Calculated properties

[r2SCAN+rVV10] wurtzite AlN with Mg on 16.7% of the cation sites and Hf on 16.7% of the cation sites, (0001) film at -3% biaxial strain, one quasi-random Al32Mg8Hf8N48 cell, uniform polarization reversal through the layered hexagonal structure: average volume per cation in the transition-state structure = 20.09 Å³, ratio of lattice constants c/a at the transition state = 1.500, calculated band gap (at the transition state) = 1.53 eV
[r2SCAN+rVV10] tetragonal (P42/nmc) ZrO2 with Sr on 6.25% of the cation sites and Ta on 12.5% of the cation sites, stress-free, one quasi-random Zr26Ta4Sr2O64 cell (remark: the tetragonal cell is distorted, and is tetragonal only on average; the atoms moved further after the cell was relaxed, which leaves some stress): cell volume normalised by the number of cation sites = 34.55 Å³
[r2SCAN+rVV10] vacancy-compensated Sr-doped Pca2₁ Hf₀.₅Zr₀.₅O₂, Sr on 3.12% of cation sites and vacancies on 1.56% of O sites, epitaxially strained to the (111) plane of the polar phase at -3% biaxial strain, in its own lowest-energy orientation, single Zr₁₆Hf₁₅SrO₆₃ SQS: cell volume normalised by the number of cation sites = 32.61 Å³, mean in-plane stress (tensile positive) = -12.7 GPa
[r2SCAN+rVV10] vacancy-compensated Nd-doped Pca2₁ HfO₂, Nd on 6.25% of cation sites and vacancies on 1.56% of O sites, film orientation (111), biaxial strain -2%, one Hf₃₀Nd₂O₆₃ SQS, switching path: uniform, via Pbcm, oxygen through the cation planes (remark: 4f levels left out): average volume per cation in the transition-state structure = 32.44 Å³, calculated band gap (at the transition state) = 3.82 eV
[r2SCAN+rVV10] vacancy-compensated Ca-doped Pca2₁ HfO₂, Ca on 6.25% of cation sites and vacancies on 3.12% of O sites, epitaxially strained to the (001) plane of the polar phase at -2% biaxial strain, in its own lowest-energy orientation, single Hf₃₀Ca₂O₆₂ SQS: cell volume normalised by the number of cation sites = 33.29 Å³, mean in-plane stress (tensile positive) = -1.7 GPa
[r2SCAN+rVV10] t-phase Hf₀.₅Zr₀.₅O₂ (space group P42/nmc) with 3.12 cation% Sr and 3.12 cation% W, unstressed, disorder represented by a single Hf₁₅Zr₁₅SrWO₆₄ quasirandom cell: cell volume normalised by the number of cation sites = 33.65 Å³
[r2SCAN+rVV10] Be-substituted Pbca HfO₂ (antipolar orthorhombic), Be/(all cations) = 3.12%, compensating O vacancy site fraction = 1.56%, epitaxially strained to the (001) plane of the polar phase at -2% biaxial strain, in its own lowest-energy orientation, single Hf₃₁BeO₆₃ SQS: cell volume normalised by the number of cation sites = 32.96 Å³, mean in-plane stress (tensile positive) = 1.2 GPa
[r2SCAN+rVV10] wurtzite AlN with Zn on 8.33% of the cation sites and Zr on 8.33% of the cation sites, (0001) film at 0% biaxial strain, one quasi-random Al40Zn4Zr4N48 cell, uniform polarization reversal through the layered hexagonal structure: average volume per cation in the transition-state structure = 19.71 Å³, ratio of lattice constants c/a at the transition state = 1.436, calculated band gap (at the transition state) = 2.18 eV
[r2SCAN+rVV10] vacancy-compensated Ca-doped Pca2₁ Hf₀.₇₅Zr₀.₂₅O₂, Ca on 6.25% of cation sites and vacancies on 3.12% of O sites, zero pressure, single Hf₂₃Zr₇Ca₂O₆₂ SQS realization, lowest switching path found with all atoms free to move independently, 32 f.u.: average volume per cation in the transition-state structure = 33.32 Å³, calculated band gap (at the transition state) = 4.11 eV
[r2SCAN+rVV10] (Sr, Ti)-codoped GaN in the rocksalt structure (4.17% and 4.17% of cation sites, respectively), unstressed, disorder represented by a single Ga₄₄Sr₂Ti₂N₄₈ quasirandom cell: cell volume normalised by the number of cation sites = 19.42 Å³
[r2SCAN+rVV10] Hf₀.₅Zr₀.₅O₂:(Y,Ta) in the polar Pca2₁ phase, on 6.25% and 6.25% of cation sites respectively, epitaxially strained to the (001) plane of the polar phase at 0% biaxial strain, in its own lowest-energy orientation, single Hf₁₄Zr₁₄Y₂Ta₂O₆₄ SQS: cell volume normalised by the number of cation sites = 33.66 Å³, mean in-plane stress (tensile positive) = 0.0 GPa
[r2SCAN+rVV10] wurtzite AlN alloyed with Mg and Si at 8.33% and 8.33% of the cation sites, respectively, (0001) layer, -2% biaxial strain, one quasi-random Al₄₀Mg₄Si₄N₄₈ structure, lowest polarization-inversion path found with no constraint on the path, 48 formula units: average volume per cation in the transition-state structure = 20.65 Å³, ratio of lattice constants c/a at the transition state = 1.686, calculated band gap (at the transition state) = 3.97 eV